Computed values

Ba2CoOsO6 [P4/mmm, No. 123] (P4/mmm order with 67% unlike pairs) was studied in MVS, where its net moment equals 0.62 μB/atom.

CoCu2 [P21/m] was studied in BEEF-vdW (remark: not the ground state), where its net moment equals 0.00 μB/atom.

Within PBEsol+SOC, LaMnSb2 [P4/nmm, No. 129] is found to have a net moment of 0.00 μB/atom.

Within rVV10, Ti2MnFeIr2Al2 [P-4m2, No. 115] (on the lattice of Hf2MnFeIr2Al2) is found to have a net moment of 0.12 μB/atom.

Within MS2, MnNi6In [P4/mmm, No. 123] is found to have a net moment of 0.82 μB/atom.

EuOBr [P4/nmm] was studied in MGGAC, where its net moment equals 2.00 μB/atom.

Mn5Ga2Ge [I-4m2, No. 119] (-1% biaxial strain in the (001) plane) was studied in HSE06 (remark: not the ground state), where its net moment equals 0.00 μB/atom.

Within r²SCAN, AgMnS2 [P63/mmc] (remark: doubtful: it relaxed to a cell whose proportions differ from the given one's by over 8%) is found to have a net moment of 1.00 μB/atom.

Within PBEsol+SOC, Fe5Pt3 [I4/mmm, No. 139] is found to have a net moment of 1.86 μB/atom.

TiCr2S6 [C2/m, No. 12] was studied in TASK, where its net moment equals 0.48 μB/atom.

Co5Cu7 [Cmmm, No. 65] was studied in PBEsol, where its net moment equals 0.64 μB/atom.

Within PBEsol, Ca2CoPdZn [Imm2, No. 44] is found to have a net moment of 0.06 μB/atom.

RhCo3Ag3Cu [P-4m2, No. 115] (-0.75% biaxial strain in the (110) plane) was studied in PBEsol, where its net moment equals 0.74 μB/atom.

Within PBEsol, Y3Mn2In3 [P-62m, No. 189] is found to have a net moment of 0.74 μB/atom.

Fe6PtPd [Fm-3m, No. 225] (+1% uniaxial strain along [001]) was studied in PBEsol, where its net moment equals 2.06 μB/atom.

Within HSE06, LaRuMnSi2 [I-4m2, No. 119] is found to have a net moment of 0.56 μB/atom.